Simulation summary

According to MACE-MPA-0 (machine-learned potential), tetragonal PtNiCu6 [P4/mmm] has a shear modulus (Hill average) of 57.90 GPa, a Young's modulus (Hill average) of 154.1 GPa, an elastic constant C11 of 192.6 GPa, an elastic constant C12 of 130.2 GPa, an elastic constant C13 of 132.5 GPa and an elastic constant C33 of 185.6 GPa.